DFT results

Within PBEsol on HSE06 geometries, the vacancy–Zr complex (V$_\text{N}$–Zr$_\text{Al}$) in wurtzite AlN [P6$_3$mc] (charge -1, spin 1/2, about Cs symmetry, nucleus: Al with 3 N at 1.92 to 1.95 Å, 2.85 Å from the atom with the most spin, mean of 2 alike) (remark: the isotropic part lacks core polarization) is found to have an isotropic hyperfine parameter a for ²⁷Al of 187 MHz and a b(²⁷Al) = (A$_∥$ − A$_{iso}$)/2 of 12.5 MHz.